First-principles data

crystal & space group & system & theory & EA [eV] \\
\hline
(100)-oriented Rb$_{3}$AuI$_{2}$ surface & No. 139 & 10.2 Å thick film & SOGGA & 1.93 \\
(010)-oriented PbSnSTe surface & No. 11 & 4.3 Å thick film & LAK & 3.33 \\
(100)-oriented Cs$_{2}$CdAsH surface & No. 11 & 7.2 Å thick film & N12-SX & 0.99 \\
(110)-oriented Fr$_{2}$Se$_{3}$ surface & No. 36 & 6.5 Å thick film & TASK & 1.34 \\